{"compound": "TaCl5(ads) on clean Co(0001)", "system": "adsorbed without dissociation, 1.19/nm²", "method": "r²SCAN+rVV10", "minimum Ta-Co distance between adsorbate Ta and surface Co [angstrom]": 2.41, "minimum Cl-Co distance between adsorbate Cl and surface Co [angstrom]": 2.37, "largest change in tantalum-chlorine bond length on adsorption [angstrom]": 0.307}
{"compound": "gaseous MnCl", "system": "name: manganese monochloride", "method": "binary-encounter-Bethe (BEB) theory on Hartree-Fock orbitals with an ωB97M-V threshold", "remark": "not checked against measurements; Hartree-Fock's electronic state may differ from DFT's", "total electron-impact ionization cross section at 50 eV [Å²]": 7.00, "total electron-impact ionization cross section at 70 eV [Å²]": 7.10, "total electron-impact ionization cross section at 100 eV [Å²]": 6.76, "total electron-impact ionization cross section at 200 eV [Å²]": 5.33, "total electron-impact ionization cross section at 500 eV [Å²]": 3.20, "total electron-impact ionization cross section at 1000 eV [Å²]": 1.97}
{"compound": "H2O adsorbed on Cu(100), with half a layer of Cl in fourfold hollows (c(2×2))", "system": "adsorbed without dissociation, 0.99/nm²", "method": "r²SCAN+rVV10", "minimum non-bonding separation of adsorbate H from surface Cl [angstrom]": 2.62, "largest change in oxygen-hydrogen bond length on adsorption [angstrom]": 0.002}
{"compound": "the gas-phase dissociative ionization e⁻ + SiH(NH2)2 → Si(NH2)2⁺ + H + 2 e⁻", "method": "PBE0-D3(BJ)//ωB97X-D3(BJ)", "remark": "not checked against measurements", "thermodynamic threshold (T = 0 K) [eV]": 9.86}
{"compound": "MoOCl4* → MoCl4* + O* on Mo-precovered, Si-terminated tetragonal MoSi2(112) (19.4 Mo/nm²)", "system": "A = 1.24 nm²", "method": "RPBE//rev-vdW-DF2", "remark": "the barrier may be far too high, as the path may not begin at the reactant's lowest pose; the surface itself rearranges; the layer rearranges into a lower form than its reference; only an estimate, as no saddle converged", "TS energy vs. gas-phase reactant [eV]": -5.58}
{"compound": "pristine Ru(0001)", "system": "reaction HfCp(NMe2)3 → C11H22HfN3* + H* (by C-H scission; HfCp(NMe2)3 = (cyclopentadienyl)tris(dimethylamido)hafnium) at a full inhibitor layer of iodoethane (bound by EtI → C2H4* + I* + ½ H2; 2.5 per nm²), lateral cell area 1.57 nm², under 10 Pa of gas", "method": "transition-state theory on rev-vdW-DF2//r²SCAN+rVV10", "remark": "not checked against measurements; an unconfirmed saddle; with estimated vibrations", "activation energy of the reaction from the adsorbed state, from the local Arrhenius slope at 250 °C [eV]": 0.60, "log k (base 10, k in s⁻¹) for the surface reaction from the adsorbed state at 250 °C": 2.6, "log10 of the reaction probability at 250 °C": -10.4}
{"compound": "SiO2 on (111)-oriented Si", "system": "Si atom (bonded to 4 Si at 2.31 to 2.54 Å; 2.5 Å from the defect's centre; 1.6 Å into the Si from the interface) at interstitial H (charge -1; 0.6 Å into the amorphous SiO2 from the interface) in a stack", "method": "r²SCAN ΔSCF on HSE06 geometries", "remark": "atoms' shifts narrowly missed their lab check; one small model of the interface; the frozen core made Si's shifts 12% too large in test molecules", "Si 2p core-level shift relative to the same atom in the defect-free structure [eV]": -1.23}
{"compound": "C2H2 adsorbed on Ir(111) precovered with 7.8 CH per nm²", "system": "1.03 nm² cell", "method": "r²SCAN+rVV10//rev-vdW-DF2", "remark": "the same calculation in rev-vdW-DF2 missed its lab check on clean surfaces", "binding energy to the surface (negative if bound) [eV]": -2.56, "change in adsorbate binding energy from the clean surface (positive = weakened, negative = strengthened) [eV]": 0.82}
{"compound": "gas-phase dissociative ionization e⁻ + SnH3(NMe2) → SnH2(NMe2)⁺ + H + 2 e⁻", "method": "PBE0-D3(BJ)//ωB97X-D3(BJ)", "remark": "not checked against measurements", "thermodynamic threshold (T = 0 K) [eV]": 9.50}
{"compound": "cubic NiSi2", "space_group": "Fm-3m", "system": "Ni_Si-V_Si pair", "method": "PBEsol + transition-state theory with r²SCAN vibrations", "remark": "the same calculation in r2SCAN missed its lab check on diffusion in compounds", "log₁₀ of the defect's own diffusivity (cm²/s, not multiplied by defect concentration) at 300 °C": -15.7}
{"compound": "the reaction SiHCl* → SiCl* + H* on Mo(111)", "method": "harmonic transition-state theory on optB88-vdW//rev-vdW-DF2", "remark": "the same calculation in rev-vdW-DF2 missed its lab check on barriers; only an estimate, as no saddle converged; a reactant or product has no intact minimum", "log10 of the reverse rate constant in s⁻¹ at 300 °C, per site at unit coverages": 5.7}
{"compound": "tetragonal Hf2Si", "space_group": "I4/mcm", "system": "Si interstitial", "method": "PBEsol + defect scattering theory", "remark": "not checked against measurements; another form has nearly the same energy", "average residual resistivity per at.% over crystal directions, dilute limit [μΩ cm per at.%]": 36.1}
{"compound": "As_2O≡Ga• centre near the interface of Al2O3 on Ga-terminated GaAs(001)", "system": "0.8 Å into the GaAs from interface 1, the upper cation-terminated (001) face of GaAs against Al2O3, total charge +1, reaction: Ga-H → bare Ga + H in a nearby bond", "method": "HSE", "remark": "one path at one site in one model; the bonds that change differ from those named; the products have a lower arrangement; not checked against measurements", "activation energy for the reverse reaction, Ea,r [eV]": 0.20}
{"compound": "V_Al on the La-terminated C15 Al2La(331) surface", "system": "unreconstructed surface, lowest-energy termination", "method": "RPBE", "remark": "not checked against measurements; this ideal face wouldn't be stable in equilibrium", "effective formation energy, measured from the perfectly stoichiometric bulk crystal at 300 °C [eV]": 0.44}
{"compound": "the gas-phase reaction SiI3CH3 → CH3 + SiI3", "method": "a collision-limit estimate on r²SCAN-D4//PBE0-D3(BJ) with Lindemann falloff", "remark": "not checked against measurements", "upper bound on the rate constant as log10(k/s⁻¹), 300 °C, 100 Pa N2": -10.6}
{"compound": "Si(100)-(2×1), with one Cl on each dimer atom", "system": "etch step (*Ge)2(*SiCl)SiCl → the surface without it + SiCl2(g) (SiCl2 leaving, with its neighbour's Cl; Ge in place of two of the site's Si neighbours), 1.18 nm² cell", "method": "HSE06-D3(BJ)//r²SCAN+rVV10", "remark": "r2SCAN+rVV10 missed its lab check on barriers; for the first to leave a perfect terrace; the saddle may be that of another motion", "Ea [eV]": 4.81, "barrier for the reverse step, starting from an intermediate [eV]": 1.05, "largest cumulative energy rise from any state to a later one on the reaction and desorption pathway [eV]": 5.46}
{"compound": "the gas-phase dissociation SeMe(NCO)⁻ → Se(NCO)⁻ + CH3", "method": "ωB97M-V//ωB97X-D3(BJ)", "remark": "not checked against measurements", "E_diss at 0 K [eV]": 1.33}
{"compound": "the reaction SiCl* + H* → HCl* + Si* on Si-terminated IrSi(011) (axes b < a < c)", "method": "rev-vdW-DF2", "remark": "not checked against measurements", "reaction energy for separately adsorbed reactants and products [eV]": 1.18}
{"compound": "amorphous multicomponent oxide with In, Ga and Zn cations in a mole ratio of 1:1:2", "system": "O atom (bonded to 1 In, 1 Ga and 1 Zn; 3.14 Å from the defect) at interstitial H (charge -1; as a hydroxyl; nearest metals Zn at 2.3 Å, In at 2.5 Å, In at 2.8 Å, Zn at 2.8 Å and Ga at 3.1 Å)", "method": "LAK on r²SCAN geometries", "remark": "such values missed their lab check; a learned potential made the glass; it may ionize in a larger cell; metals trap two of the electrons, and in HSE06 such forms are almost never as stable as charge +1; includes a lasting rearrangement of the glass", "C_Q (e²qQ/h) of ¹⁷O [MHz]": 4.70}
{"compound": "the gas-phase reaction Co(iPr-amd)2 → CoH(iPr-amd) + CH3CH(CH3)NC(CH3)NC(CH3)CH3", "system": "iPr-amd: N,N'-diisopropylacetamidinate", "method": "transition-state theory on ωB97M-V//PBE0-D3(BJ) with Lindemann falloff", "remark": "this method missed its lab check on main-group rates; the saddle lies below the separated products", "base-10 logarithm of the reaction rate constant in s⁻¹ at 300 °C in N2 at 100 Pa": -2.3}
{"compound": "AlClF2 on Al/Co-terminated CoAl(110)", "method": "detailed balance with unit sticking on RPBE//rev-vdW-DF2", "remark": "the same calculation in rev-vdW-DF2 missed its lab check on binding energies", "desorption rate constant at 200 °C, log10(k/s⁻¹)": 5.4, "desorption rate constant at 300 °C, log10(k/s⁻¹)": 7.4, "desorption rate constant at 400 °C, log10(k/s⁻¹)": 8.7}
{"compound": "La-substituted wurtzite AlN (33.3% cation-site substitution)", "system": "fully relaxed Al32La16N48 supercell, one special quasi-random structure", "method": "r²SCAN+rVV10", "remark": "this method missed its lab check", "thickness-mode electromechanical coupling coefficient kt² [%]": 3.4}
{"compound": "Pca2₁ Hf0.5Zr0.5O2 with 6.25% Sc on cation sites, compensated by vacancies on 1.56% of O sites", "system": "in-plane lattice fixed to the polar phase's (111) plane at +3% biaxial strain, most stable orientation of this phase, one Hf15Zr15Sc2O63 special quasirandom structure", "method": "DFT-LDA", "remark": "not checked against measurements", "shortest edge length of the pseudo-cubic unit cell [angstrom]": 5.055, "bpc (apc ≤ bpc ≤ cpc) [angstrom]": 5.075, "largest pseudocubic lattice parameter [angstrom]": 5.244}
{"compound": "pristine MgO(100) surface", "system": "ligand transfer O* + SF4 → O-SF3* + F*, which hands F to a top Mg atom (originally bonded to 5 O), cell area 1.41 nm²", "method": "ωB97M-V//r²SCAN+rVV10", "remark": "not checked against measurements", "energy of adsorption before the reaction step (negative if bound) [eV]": -1.18, "ΔE_rxn (separated reactants → product) [eV]": -0.84, "ΔE_rxn (separated reactants → product, most favourable site found) [eV]": -1.05}
{"compound": "gas-phase dissociative ionization e⁻ + Si(vinyl)2 → Si(vinyl) + C2H3⁺ + 2 e⁻", "method": "r²SCAN-D4//ωB97X-D3(BJ)", "remark": "not checked against measurements", "thermodynamic threshold (T = 0 K) [eV]": 12.07}
{"compound": "gaseous GaMe2(NHtBu)⁺", "system": "doublet, cation of: (tert-butylamido)dimethylgallium", "method": "ωB97X-D3(BJ)", "Ga(center)–C(ligand) distance [angstrom]": 1.934, "d(Ga–N) [angstrom]": 2.022, "C–Ga–C angle [deg]": 144, "angle C-Ga-N [deg]": 108}
{"compound": "rhombohedral LaAlO3", "system": "substitutional As impurity at the Al site", "method": "DD-RSH-CAM", "remark": "a further charge may be stable", "highest stable charge state [e]": 2, "lowest stable charge state [e]": 0.00}
{"compound": "Al-doped Σ5 (310)[001] symmetric tilt grain boundary in fcc Rh", "system": "on Rh sites, solute coverage 1.09 atoms/nm²", "method": "r²SCAN + Landauer transport", "remark": "this method missed its lab check on pure metals' clean boundaries; may not be converged", "solute-induced increase in specific grain boundary resistance [fΩ m²]": 0.022, "AR [fΩ m²]": 0.546, "1 − T̄ (T̄ = mean electron transmission probability) [%]": 56.4, "G/A (Landauer) [×10¹⁵ S/m²]": 1.032}
{"compound": "amorphous multicomponent oxide with In, Ga and Zn cations in a mole ratio of 3:1:1", "system": "O atom (bonded to 2 In and 1 Ga; 2.62 Å from the defect) at interstitial H (charge -1; as H on metal; nearest metals In at 1.8 Å, In at 2.2 Å, Ga at 2.6 Å, In at 2.8 Å and In at 3.4 Å)", "method": "LAK on r²SCAN geometries", "remark": "such values missed their lab check; a learned potential made the glass; usually not the lowest form at this charge; includes a lasting rearrangement of the glass", "C_Q (e²qQ/h) of ¹⁷O [MHz]": 5.07}
{"compound": "reaction cyclo[CH(SiCl2)CHCHCHCH]* → (Cp)* + SiCl2* on Ni/Si-terminated NiSi(010) (axes b < a < c)", "method": "rev-vdW-DF2", "remark": "this method missed its lab check", "reaction barrier measured from the adsorbed reactant [eV]": 0.94}
{"compound": "Gd-doped tetragonal (P42/nmc) Hf0.5Zr0.5O2 with Gd on 12.5% of cation sites and compensating vacancies on 3.12% of O sites", "system": "fully relaxed Hf14Zr14Gd4O62 supercell, one special quasi-random structure", "method": "DFT-LDA", "remark": "not checked against measurements; the tetragonal cell is distorted, and is tetragonal only on average; nearer to cubic than to tetragonal", "tr(ε∞)/3": 5.26}
{"compound": "free-standing (110) slab of tetragonal (P42/nmc) HfO2 with 6 cation layers", "system": "orientation given for a 3.6 × 3.6 × 5.2 Å bulk cell, each surface with 2 NH in place of 2 O per 26 Å²", "method": "one-shot HSE06 on r²SCAN+rVV10 orbitals and geometries", "remark": "not checked against measurements; it may have no barrier to the lower form; only metastable", "surface energy (mean of both faces, relative to the crystal and free NH3 and H2O at 0 K) [J m⁻²]": 3.03, "energy with respect to the bulk monoclinic (P21/c) phase and isolated NH3 and H2O molecules at 0 K [meV per cation]": 974.7}